Computed values

1. single Nb-for-W substitution in a freestanding 2H-WS₂ monolayer strained in plane to εxx = εyy = +2%: dielectric-dependent range-separated hybrid r2SCAN (remark: such values missed their lab check) E(0/-1) - E_VBM 0.91 eV, E_CBM - E(0/-1) 1.51 eV, (0/-1) transition level referenced to vacuum -5.41 eV
2. anatase titanium dioxide, Sn atom occupying a Ti lattice site (Sn_{Ti}): DD-RSH-CAM (remark: a charge may not be stable; the carriers may be the host's own) E(+2/+1) - E_VBM 1.29 eV, E_CBM - E(+2/+1) 3.37 eV
3. zincblende indium phosphide, vacancy on the In sublattice (V_{In}), net spin 1 μB at charge 0 and 2 μB at charge -1, in a metastable form at charge 0: HSE06 (remark: the same atoms are lower as another defect; may be a broken-symmetry spin state; the spin is unsure) E(0/-1) - E_VBM 0.37 eV, E_CBM - E(0/-1) 0.98 eV
4. 4H-silicon carbide, H-N pair (Hᵢ–N_{C}), on the quasi-cubic site of C, net spin 0 μB at charge +2 and 1 μB at charge +1: r²SCAN (remark: it has rearranged away from the named sites; one charge is never the lowest (negative U); the pair isn't bound at some charges; this method missed its lab check) E(+2/+1) - E_VBM 1.48 eV, E_CBM - E(+2/+1) 1.13 eV
5. vacancy of Sb beside a vacancy of Sb in free-standing monolayer antimonene (buckled honeycomb): HSE06 (remark: such values missed their lab check) E(0/-1) - E_VBM 1.68 eV, E_CBM - E(0/-1) 0.12 eV, (0/-1) transition level referenced to vacuum -3.57 eV
6. rhombohedral barium titanate, B atom occupying a Ba lattice site (B_{Ba}): DD-RSH-CAM (remark: not converged with the cell's size; this method missed its lab check) E(+1/0) - E_VBM 3.75 eV, E_CBM - E(+1/0) 1.55 eV
7. an extra Al atom in hydrogenated amorphous silicon nitride (SiN:H) with 20% H, mean over cells' lowest sites: r2SCAN+rVV10 on r2SCAN geometries (remark: not checked against measurements; the glass is a bond-switching model; an electronic state is unsure; charge or spin leaves the guest in some cells; the guest binds to a flaw of the glass in some cells) E(+1/0) - E_VBM 3.03 eV
8. α-germanium, Sn-vacancy complex (V_{Ge}–Sn_{Ge}), net spin 1 μB at charge -1 and 0 μB at charge -2: HSE06 (remark: it has rearranged away from the named sites; depends on the cell's size) E(-1/-2) - E_VBM 0.34 eV, E_CBM - E(-1/-2) 0.45 eV
9. O-for-Se substitution in suspended single-layer GeSe with puckered (phosphorene-like) structure: HSE06 (remark: an unsure charge correction; a charge is only barely stable; such values missed their lab check) E(0/-2) - E_VBM 1.82 eV, E_CBM - E(0/-2) 0.08 eV, (0/-2) transition level referenced to vacuum -3.29 eV
10. hexagonal boron nitride, Se atom occupying a N lattice site (Se_{N}): HSE06 (remark: the host's gap may be too narrow; this method missed its lab check) E(+1/0) - E_VBM 3.89 eV, E_CBM - E(+1/0) 1.63 eV, E(0/-1) - E_VBM 4.34 eV, E_CBM - E(0/-1) 1.17 eV
11. 1T-ZrSe₂ (monolayer, free-standing), defect: H adatom: rev-vdW-DF2 (remark: depends on the cell's size; the same atoms are lower as another defect; such values missed their lab check) E(0/-1) - E_VBM 0.72 eV, E_CBM - E(0/-1) -0.26 eV, (0/-1) transition level referenced to vacuum -5.04 eV
12. Sn on Bi's site in free-standing monolayer BiOCl: rev-vdW-DF2 (remark: one charge is never the lowest in HSE06 (negative U); such values missed their lab check) E(+1/0) - E_VBM 1.61 eV, E_CBM - E(+1/0) 1.14 eV, (+1/0) transition level referenced to vacuum -6.05 eV, E(0/-1) - E_VBM 1.22 eV, E_CBM - E(0/-1) 1.53 eV, (0/-1) transition level referenced to vacuum -6.44 eV